BAs (P63/mmc), nanosheet, thickness of 3 layers
functional: DFT (LDA)
remark: doubtful: differences from other cells or methods may come from unequal k-meshes, smearings or other settings
cleavage energy: 0.13 J/m^2

6H-PbI2 (P3m1), sheet, 3 layers
functional: PET-OMat-S+D3(BJ) (machine-learned potential)
cleavage energy: 0.20 J/m^2